Formula	Symmetry	System	Method	Net spin on all the As atoms [electrons]	Net spin on all the Ga atoms [electrons]	Net spin on all the W atoms [electrons]
zinc-blende GaAs	F-43m	interstitial W, charge +2, spin 1, about C3v symmetry	PBEsol on HSE06 geometries	0.59	0.23	1.18